Calculated properties

Task: estimate the r2SCAN result for the (001) surface of tetragonal BiAgSr (P4/nmm, no. 129) (7.5 Å thick film).
Answer: ionization energy 2.37 eV

Task: estimate the r2SCAN result for monoclinic Mg2SiGeO6 (Cm, no. 8).
Answer: volume 10.7 Å³/atom

Task: estimate the SCAN+rVV10 result for the (0001) surface of Rh3Al4 (R-3m) (6.7 Å film) (remark: doubtful: it includes the strain energy of another functional's geometry).
Answer: surface energy 1.87 J/m2

Q: What does LAK give for monoclinic Sr2SbAsO6 (C2/m, no. 12) (remark: doubtful: it includes the strain energy of another functional's geometry)?
A: The formation energy is -2.20 eV/atom.

Q: What does HSE06 give for the (100) surface of Ti2RhSi2 (P4/mbm) (6.1 Å film)?
A: The work function is 4.15 eV.

Q: What does r2SCAN give for VAu5 (P2/m)?
A: The lattice constant a is 4.153 Å, the lattice constant b is 4.067 Å, the lattice constant c is 6.470 Å, the density is 16.62 g/cm³, the mean distance to the nearest neighbour is 2.850 Å and the mean distance from V to its 12 nearest neighbours is 2.879 Å.

Q: What does r2SCAN give for K substituting for Ti in Ti3Sn (Pm-3m) (1 in 24)?
A: The density of states within about 0.4 eV of the Fermi level is 1.296 states/eV per atom.

Task: estimate the PBEsol result for a thin (11-20)-oriented layer of RhKF6 (around 8 angstroms thick, outermost fluorine swapped out for bromine).
Answer: mean distance to the nearest neighbour 2.114 Å, height between the outermost atoms 8.078 Å and distance from a replaced site to the nearest atom of the rest of the film 2.357 Å

Task: estimate the BLYP result for the (110) surface of Hf2VPt (P4/mmm) (4.6 Å film).
Answer: work function 3.05 eV

Task: estimate the PBEsol result for monoclinic barium iridate (BaIrO3) (C2/c, no. 15).
Answer: density of states within about 0.4 eV of the Fermi level 0.595 states/eV per atom

Task: estimate the PBEsol result for monoclinic SnAg4Mg2GeSe8 (C2, no. 5).
Answer: onset of strong absorption (10 per μm) 1.447 eV, reflectance at 589 nm 23.22 %, refractive index at 589 nm 2.466, extinction coefficient at 589 nm 0.913, refractive index at 193 nm 1.891 and extinction coefficient at 193 nm 1.938

Task: estimate the PBEsol+DMFT result for Cr_Mn (site 1 of 3) in rhombohedral GaMn (R-3m, no. 166) (1 in every 13 substituted).
Answer: largest lasting moment of a d shell in the paramagnet 2.916 μB and largest instantaneous moment of a d shell 3.243 μB

Task: estimate the r²SCAN+D4 result for rhombohedral Sb4SeTe5 (R3m, no. 160) (remark: doubtful: it includes the strain energy of another functional's geometry).
Answer: formation energy -0.15 eV/atom

Task: estimate the HSE06 result for a thin (10-10)-oriented layer of CuNiSr2 (film thickness ~7 Å, plane indexed on the ordered lattice, Co replacing the outermost Cu atoms) (remark: doubtful).
Answer: density of states within about 0.2 eV of the Fermi level 0.566 states/eV per atom and spin polarisation near the Fermi level 11.04 %

Task: estimate the r2SCAN result for the (001) surface of orthorhombic thallium nickelate (TlNiO3) (Pnma, no. 62) (10.4 Å thick film).
Answer: net magnetic moment 0.20 μB/atom

Q: What does PBEsol give for Pt substituting for Ir (6-fold site) in Ir3Ni5Si8 (Cm) (1 in 6)?
A: The substitution energy is 0.12 eV.